Simulation summary

gaseous Co(CH3N(CH3)CH2CHN(CH3)CH3)Cl2 was studied in ωB97M-V//ωB97X-D3(BJ) (remark: spin-contaminated), where its energy of the quintet relative to the triplet equals 20.2 kJ/mol.